Simulation summary

[rev-vdW-DF2] dissociation of adsorbed Ti(CH₃CH(CH₃)O)4 into Ti(CH₃CH(CH₃)O)3* plus CH₃CH(CH₃)O* on C54-structured TiSi₂(111), Si-terminated, preloaded with 13.2 H per square nanometre, 1.82 nm² cell (remark: the layer has a lower arrangement that the search missed; the saddle has no imaginary mode on a rigid slab; the surface itself rearranges; the search may have missed a lower arrangement of the layer; may include a further rebuilding of the surface): length of the breaking Ti-O bond in the transition state = 3.87 Å, q_Bader(ads) at the TS = -0.35 e, ZPE correction to Ea,fwd = -0.02 eV